Crystal & System & Method & Remark & Result \\
\hline
gas-phase dissociative ionization e⁻ + Si(GeH3)(NMe2)3 → Si(NMe2)3⁺ + GeH3 + 2 e⁻ & - & ωB97M-V//ωB97X-D3(BJ) & not checked against measurements & thermodynamic energy threshold E_thr at 0 K 8.03 eV \\
adsorbate-free Al(111) & reaction ZnEt2 → ZnEt* + Et* (dissociative adsorption), 1.10 nm² supercell & r2SCAN+rVV10 & - & ZPE contribution to the adsorption energy of the precursor state before reaction -0.01 eV; zero-point vibrational energy (ZPVE) correction to the reaction energy of the product relative to the separated reactants 0.00 eV \\
dissociation of adsorbed CCHCHCHC to adsorbed CHCHCHC and C on the Ir(111) surface with atomic nitrogen preadsorbed at a coverage of 3.9 nm⁻² & supercell area of 1.03 nm² & harmonic transition-state theory on optB88-vdW//rev-vdW-DF2 & the same calculation in rev-vdW-DF2 missed its lab check on clean surfaces' barriers; the barrier may be too high, as the path starts above the reactants' lowest state; the saddle has no imaginary mode on a rigid slab; the layer rearranges into a higher form than its reference, and a lower one may exist & 200 °C forward rate constant, log10(k/s⁻¹) -6.6; 300 °C forward rate constant, log10(k/s⁻¹) -3.3; 400 °C forward rate constant, log10(k/s⁻¹) -0.9; log₁₀(k_−1/s⁻¹), reverse step, per site with θ = 1 for each reacting adsorbate, T = 300 °C 9.0 \\
amorphous InGaZnO4 with a surface OH density of 6.9 nm⁻² & N atom (bonded to 2 C and Ta; one of 2 alike) of intact adsorbed Ta(NMe2)5, surface coverage 0.86 nm⁻² & HSE06 ΔSCF on r2SCAN+rVV10 geometries & not checked against measurements; one small patch, and a learned potential made the glass; the surface is metastable, as it has a lower form; at best metastable, as a reacted form is lower & N 1s binding energy shift with respect to N bonded to 2 C and Ta in gaseous pentakis(dimethylamido)tantalum, average of 5 such atoms -0.75 eV \\
GaAs & pair made of S substituting for As and N substituting for As (S(As)–N(As)), charge +1, atom: S with 4 Ga at 2.46 to 2.62 Å, part of the defect & HSE06 ΔSCF on r2SCAN geometries & such values missed their lab check, which had only other elements; one k-point can split like atoms by about 0.3 eV & S 2p BE shift referenced to the sulfur-on-arsenic defect with charge +1 -0.12 eV \\
SiH4 adsorbed on the (10-15) surface of Ru precovered with 2.4 Me-amd per nm² & 1.69 nm² cell, Me-amd: N,N'-dimethylacetamidinate & optB88-vdW//rev-vdW-DF2 & the same calculation in rev-vdW-DF2 missed its lab check on clean surfaces; an adsorbed state may be short-lived; only a state on top of the layer, and a chemisorbed one may have been missed; it may split as it lands & adsorption energy (negative values indicate binding) -0.45 eV \\
one adsorbed Pb atom on the bare (110) surface of RuAl & - & transition-state theory on RPBE with rev-vdW-DF2's prefactor & the same calculation in r2SCAN+rVV10 missed its lab check on barriers & Γ_hop per path in the second easiest direction at 25 °C 65000 s⁻¹; Γ_hop per path in the second easiest direction at 100 °C 2.3e+06 s⁻¹; Γ_hop per path in the second easiest direction at 250 °C 1.3e+08 s⁻¹; Γ_hop per path in the second easiest direction at 400 °C 1.2e+09 s⁻¹ \\
low-cristobalite SiO2(101) (single-silanol coverage: 4.9 nm⁻²) & band of the Si-O stretch of OH bonded to Si (mixed with the motion of the slab's own bonds; the higher in wavenumber of 2 such; 2 modes per cell) at the reacting site after the step O-H* + Mo(NtBu)2(NMe2)2 → O-Mo(NtBu)2(NMe2)* + HNMe2, 1.6 nm² surface cell & rev-vdW-DF2 & the product may have lower forms & average length of the stretching bonds 1.633 angstrom \\